Calculated properties

Q: What does r2SCAN ΔSCF on r2SCAN+rVV10 geometries give for a surface Zr atom (bonded to 7 O, and to F of the adsorbate; 1.4 Å below the adsorbate-free surface's top heavy atom) beside reacted CF2 (split into CF (on O and Zr) and F (on Zr)) on clean monoclinic ZrO2(-111) surface (at a coverage of 0.75/nm²) (remark: its lab check passed, but had no case like this; other products may be lower; less sure for a transition metal in a compound)?
A: The ΔE_B(Zr 3d5/2) relative to the substrate line is -0.22 eV, the Zr 3d5/2 BE shift from the substrate line (initial-state part only) is -0.33 eV and the Zr 3d5/2 final-state shift vs. the substrate line is 0.11 eV.